Computed values

With DFT-HSE06, we obtain for scandium at the silicon position complexed with interstitial oxygen (Sc$_{Si}$–O$_{i}$) in 4H-carborundum (4H polytype, charge 0, spin 1/2, on the quasi-cubic site of Si, about Cs symmetry, nucleus: Sc with 1 O at 2.03 Å and 5 C at 2.08 to 2.77 Å, part of the defect, 2.42 Å from the atom with the most spin) (remark: transition-metal guests' couplings missed their lab check) an isotropic ⁴⁵Sc hyperfine coupling constant A$_{iso}$ of -24.0 MHz and an axial ⁴⁵Sc HFC parameter b (A$_∥$ = A$_{iso}$ + 2b) of 5.49 MHz.

With DFT-HSE06, we obtain for scandium at the zirconium position (Sc$_{Zr}$) in m-zirconium(IV) oxide (charge +1, spin 1, about C1 symmetry, nucleus: Sc with 7 O at 2.10 to 2.22 Å, part of the defect, 2.16 Å from the atom with the most spin) (remark: transition-metal guests' couplings missed their lab check; a lower, rearranged state exists) an isotropic ⁴⁵Sc hyperfine coupling constant A$_{iso}$ of -11.9 MHz and an axial ⁴⁵Sc HFC parameter b (A$_∥$ = A$_{iso}$ + 2b) of 0.54 MHz.